Calculated properties

G0W0@r2SCAN gives KY$_2$PS$_2$ (P$\bar{3}$m1) a least direct gap by G0W0 from r2SCAN of 2.81 eV and an excess of the least direct gap over the band gap by G0W0 from r2SCAN of 0.87 eV.

r²SCAN predicts that ThAg$_2$ (P6/mmm) has a resistivity at 300 K of 20.6 μΩ cm.

r²SCAN gives Hf$_3$Rh$_5$ (Pbam) a formation energy of -0.94 eV per atom.

a switching path (energies and Berry phases in r2SCAN) gives CsLaGeTe$_4$ (P2$_1$) an ideal switching field of 10.3 MV/cm.

r²SCAN gives CdSiO$_3$ (R$\bar{3}$) a mean electron effective mass of 0.33 electron masses.

r²SCAN gives Y2TlC (P63/mmc) a density of 7.12 g/cm³, an energy above competing phases of 35 meV/atom, a cohesive energy of 5.00 eV/atom and a states at Fermi level of 0.59 per eV per atom.

r²SCAN gives the point defect H$_{i}$ in La$_2$Cu$_2$Cd (P4/mbm) a binding energy of one added H atom of 0.64 eV, a volume that one added H atom takes up of 3.0 Å³ and a change of the cell's net moment with one H atom added of 0.00 μB.

HSE predicts that Cu2PdWSe4 (P-42m) has a calculated least direct gap of 1.78 eV.

r2SCAN+rVV10 gives GeIr$_2$Se$_3$ (P2$_1$) a net magnetic moment of 0.00 μB per atom.

r²SCAN predicts that LuBe$_2$Si$_2$ (I4/mmm) has a net magnetic moment of 0.00 μB per atom.

GGA-PBEsol gives K2MgPd2 (P4/nmm) a net magnetic moment of 0.00 μB per atom.

r²SCAN gives β-SnF$_2$ a highest vibration at Γ, without the longitudinal shift of 454 cm⁻¹, a strongest Raman line between 120 and 400 cm⁻¹ of 371 cm⁻¹, a scattering efficiency of the strongest Raman line between 120 and 400 cm⁻¹ of 93.8 10⁻⁹ per cm and steradian, a scattering efficiency of all the Raman lines between 120 and 400 cm⁻¹, longitudinal ones aside of 139.5 10⁻⁹ per cm and steradian and a share of the strongest Raman line between 120 and 400 cm⁻¹ in the spectrum's area of 28 %.

the Bethe-Salpeter equation (on r2SCAN's bands) predicts that C3N3Cl3 (C2/c) has a total oscillator strength of the first bright exciton of 0.20 per nm³, a splitting between the lowest singlet and triplet excitons of 254.7 meV, a best-polarised oscillator strength of the first bright exciton of 0.6 per nm³, a binding energy of the lowest singlet exciton by the Bethe-Salpeter equation of 2.641 eV and a height of the first bright exciton above the lowest singlet of 282 meV.

PBEsol, quasi-harmonic to first order predicts that ZrBeSi (I4$_1$md) has a mean linear thermal expansion at 300 K by PBEsol of 7.1 10⁻⁶/K, a mean linear thermal expansion from 300 to 1000 K by PBEsol of 8.4 10⁻⁶/K and a mean Grüneisen parameter at 300 K by PBEsol of 1.36.

r2SCAN+rVV10 gives InGeI5 (P4/n) a volume of 40.4 Å³ per atom.

r²SCAN gives Lu$_2$IrPt (P4/mmm) (remark: the magnetic order is undecided) a largest atomic moment of 0.16 μB, a magnetisation of 0.00 T, a size of the spin polarisation at Fermi level of 0.0 % and a lead of parallel spins over the best other order of 0.0 meV per magnetic atom.